Computed values

RbRh2BiSb in I4mm by r2SCAN+rVV10 -> electronic DOS at the Fermi energy 0.34 per eV per atom
HfZrSi in Fmmm, no. 69 by DFT (r2SCAN) -> electronic DOS at the Fermi energy 0.43 per eV per atom